DFT results

When a free-standing (111) film of 5 cation layers cut from polar orthorhombic (Pca21) HfO2 (polar axis c, with 6 H2O taken up on each face per 45 Å² cell) is calculated with r2SCAN+rVV10 (remark: not checked against measurements), the average bond length d$_{avg}$ of O coordinated to 3 metal atoms at the surface with negative polarization charge is 2.10 Å, the mean Bader charge q$_B$ of oxygen with 3 cation neighbours at the negatively polarised face is -1.31 e, the average bond length d$_{avg}$ of O coordinated to 4 metal atoms at the surface with negative polarization charge is 2.17 Å, the mean Bader charge q$_B$ of oxygen with 4 cation neighbours at the negatively polarised face is -1.34 e, the mean bond length ⟨d⟩ between OH and its 1 cation neighbour on the face with negative bound charge is 2.08 Å and the mean atoms-in-molecules (AIM) charge of OH linked to 1 cation on the negatively poled face is -0.66 e.